Simulation summary

Q: What does DFT (r2SCAN) give for Bi at the Σ19 (116)[1-10] STGB in bcc Mo (1 solute atom per 0.61 nm²) (remark: not checked against measurements)?
A: The surface binding energy of the solute relative to a substitutional site in bulk Mo, negative for binding, at the most stable site on either fracture surface is -4.75 eV.